According to G0W0@ωB97X-D3(BJ)//ωB97X-D3(BJ), gaseous IrO3 (name: iridium trioxide) (remark: not checked against measurements) has a binding energy of occupied level 1 (counted from the highest, with levels of like energy grouped) of 10.6 eV, a binding energy of occupied level 2 (counted from the highest, with levels of like energy grouped) of 11.8 eV, a binding energy of occupied level 3 (counted from the highest, with levels of like energy grouped) of 12.6 eV, a binding energy of occupied level 4 (counted from the highest, with levels of like energy grouped) of 12.7 eV, a binding energy of occupied level 5 (counted from the highest, with levels of like energy grouped) of 13.0 eV and a binding energy of occupied level 6 (counted from the highest, with levels of like energy grouped) of 13.5 eV.
At the RPBE//r2SCAN+rVV10 level, the reaction O-H* + AlMe3 → O-AlMe2* + CH4 (first ligand exchange) on hydroxylated wz-ZnO(10-10) surface bearing 3.0 terminal and 3.0 bridging OH plus 3.0 H2O per nm² (1.34 nm² surface cell) (remark: r2SCAN+rVV10 missed its lab check on barriers) shows an activation barrier (from the adsorbed state) of 0.37 eV, a transition-state energy (relative to the separated reactants) of 0.03 eV and a reverse barrier (from the adsorbed products) of 2.21 eV.
According to PBEsol on HSE06 geometries, a pair made of Be substituting for B and Si substituting for B in h-BN (space group P63/mmc) (at the measured lattice, charge -1, spin 1/2, about C1 symmetry, nucleus: B with 3 N at 1.40 to 1.47 Å, 2.54 Å from the atom with the most spin) (remark: this charge is never the stable one) has an isotropic ¹¹B hyperfine coupling a of -0.90 MHz, an axial ¹¹B hyperfine coupling b (A∥ = a + 2b) of 1.34 MHz, a quadrupole coupling eQVzz/h of ¹¹B of 3.48 MHz and a net spin on the atom (in its Voronoi cell) of 0.015 electrons.
According to DFT (PBEsol), N migration by the interstitial mechanism in cubic BAs (space group F-43m) (path: the lowest for long-range travel, charge +1) (remark: not checked against measurements) has a lowest principal value of the saddle's elastic dipole less the ground state's orientation average (positive if it expands the crystal) of -8.3 eV, a middle principal value of the saddle's elastic dipole less the ground state's orientation average (positive if it expands the crystal) of -4.4 eV and a highest principal value of the saddle's elastic dipole less the ground state's orientation average (positive if it expands the crystal) of 8.5 eV.
According to r2SCAN+rVV10 on rescaled rev-vdW-DF2 geometries, outward diffusion of O at the Si-terminated NbSi2(10-12) surface (the most weakly bound atom of an adsorbed layer of 9.8 O atoms/nm² (10 per cell), with the others left on the surface, from its most stable site up to 2.15 Å deep to that on the surface) (remark: not checked against measurements; the layer reconstructs the surface, and other reconstructions may be lower; metastable, as a structure with another adatom moved lies lower; the saddle leads to a state with another adatom moved; not the effective barrier, as the route passes a lower minimum that would trap the atom) has an energy of the saddle point relative to the starting site (without zero-point energy) of 2.10 eV.
According to RPBE ΔSCF on r2SCAN+rVV10 geometries, a Cl atom (in Cl3H2NTa; bonded to Ta; accepting 2 H bonds from N; one of 3 alike) of the adsorbed product of the step N-TaCl4* + NH2 → N-TaCl3(NH2)* + Cl (earlier: TaCl5 binds at N-H and loses Cl as HCl) on θ-TaN(0001), with a full layer of NH in the places of the next N (at a coverage of 1.12/nm²) (remark: not checked against measurements; an idealized termination; the slab is probably too thin, so it may be 0.4 eV off; the product may have lower forms) has a core-level Cl 2p3/2 binding-energy shift (relative to Cl bonded to Ta in gaseous TaCl5, a mean over 5 such atoms, after adding the adsorbate-free surface's work function) of -4.28 eV.
At the r2SCAN+rVV10//rev-vdW-DF2 level, dissociation of adsorbed SiCl3I into SiCl3* and I* on Si-terminated Mo5Si3(110) (remark: not checked against measurements) shows a reaction energy (each species adsorbed separately) of -1.88 eV.
According to binary-encounter-Bethe (BEB) theory on G0W0 levels//ωB97X-D3(BJ), gaseous Nb(OEt)2 (name: diethoxoniobium) (remark: not checked against measurements) has a peak total electron-impact ionization cross section of 22.0 Å² and an electron energy at the peak of the ionization cross section of 74 eV.